Simulation summary

InGa3O6 (R32) by SevenNet-l3i5 (machine-learned potential) => E_f -1.7 eV per atom